{"formula": "InGaZnO₄ (amorphous)", "case": "O atom (bonded to 2 In and 1 Ga; 3.76 Å from the defect) at interstitial H (charge -1; as a hydroxyl; nearest metals In at 2.6 Å, Zn at 2.6 Å, Ga at 2.7 Å, Ga at 2.8 Å and In at 3.0 Å)", "xc": "r²SCAN", "remark": "such values missed their lab check; a learned potential made the glass; metals trap two of the electrons, and in HSE06 such forms are almost never as stable as charge +1; includes a lasting rearrangement of the glass", "NQCC C_Q for ¹⁷O [MHz]": -4.97, "quadrupole asymmetry parameter η": 0.68}